Computed values

rev-vdW-DF2 run on In6Ga2TeSe5S2 (space group Cm, no. 8) finished: ΔE_mix vs. R3m In3GaSe3S and R3m In3GaTe3S = 8.416 meV atom⁻¹